Compound  Case  Theory  Remark  Segregation energy from its most stable site in bulk Ru (negative if bound) [eV]
B transport along the (202̄1)/[12̄10] symmetric tilt grain boundary in hexagonal close-packed Ru  -  RPBE  the same calculation in r2SCAN missed its lab check  -1.44
Cu diffusion along the coincidence interface of Ru(0001) with N-terminated WC-type TaN(0001)  matched at 16:13 surface cells, rotated by 13.9°, TaN strained by 2.2% and 2.2%  RPBE  the same calculation in r2SCAN missed its lab check; an idealized interface; not relaxed in its magnetic state  -0.84